DFT results

HSE06 predicts that MgCu2-type Al₂Sc (remark: not checked against measurements) has a ρλ at constant λ of 14.0 ×10⁻¹⁶ Ω m². LAK ΔSCF on r2SCAN geometries predicts that an In atom (with a share of the trapped electrons; neighbours O at 2.05, 2.08, 2.27, 2.33 and 2.59 Å; nearest metal In at 2.82 Å; 3.59 Å from the defect) at interstitial H (charge -1; as a hydroxyl; nearest metals Zn at 2.2 Å, In at 2.5 Å, In at 2.7 Å, Ga at 3.3 Å and Ga at 3.3 Å) in a-In–Ga–Zn–O with cation ratio In:Ga:Zn = 3:1:2 (remark: not checked against measurements; a learned potential made the glass; the structure isn't a minimum in HSE06; it may ionize in a larger cell; metals trap two of the electrons, and in HSE06 such forms are almost never as stable as charge +1; includes a lasting rearrangement of the glass; without the cell's charged background, about 0.2 eV higher per unit of positive charge) has a ΔBE(In 3d) relative to the In mean in the defect-free film of -0.20 eV.